DFT results

r2SCAN molecular dynamics predicts that one impact of a neutral 50 eV Ar atom on p(2×1)-O/Mo(110) with O at 0.5 ML in 3-fold hollow sites (incident along the normal, aimed at a point 0.1 Å from the highest atom, which is O, on a line that passes 0.10 Å from O 1.1 Å above the top and 1.65 Å from Mo at the top, slab at 0 K, depths below the host's highest atom, negative above it) (remark: one trajectory, not a mean) has an E_kin,proj(t = 0.8 fs) of 50.02 eV, an E_kin,proj(t = 5 fs) of 49.86 eV, an E_kin,proj(t = 9.2 fs) of 48.19 eV, an E_kin,proj(t = 13.6 fs) of 39.23 eV, an E_kin,proj(t = 17.7 fs) of 23.09 eV and an E_kin,proj(t = 20 fs) of 13.35 eV.

r2SCAN meta-GGA gives interstitial Os in ZrB2 (P6/mmm) (remark: not checked against measurements; may not be converged with the cell's size; it pushes an atom of B off its site) an E_sol(Os) vs. bulk Os of 9.28 eV.

LAK with a full core hole on r2SCAN geometries gives an O atom (neighbours In at 2.09 Å (which has 5 O), In at 2.17 Å (6 O), In at 2.28 Å (6 O), In at 2.42 Å (6 O)) in amorphous multicomponent oxide with In, Ga and Zn cations in a mole ratio of 3:2:1 (defect-free, quenched sample 1, 1 eV broadening, energy scale calibrated to ZnO's measured peak) (remark: such values missed their lab check; a learned potential made the glass) an O K-edge onset energy (σ = 0.25 Mb) of 531.12 eV, an absorption-weighted mean photon energy ⟨E⟩ at the O K edge from 528 to 548 eV of 538.26 eV, an O K-edge XANES peak energy (peak 1 of 3) of 532.7 eV, an O K-edge XAS peak position (peak 2 of 3) of 539.8 eV and an E_peak (O K-edge absorption, peak 3 of 3) of 547.3 eV.

DFT (PBEsol) predicts that the band of the O-H stretch of OH bonded to Ga and In (one mode per cell) at the reacting site before the step O-H* + Si2Cl6 → O-Si(SiCl3)Cl2* + HCl (SiCl3 = trichlorosilyl) on amorphous InGaZnO4 with 6.9 OH/nm² (1.2 nm² cell) (remark: not checked against measurements; one small patch, and a learned potential made the glass) has a surface-normal component of the infrared intensity per cell of 12 km/mol.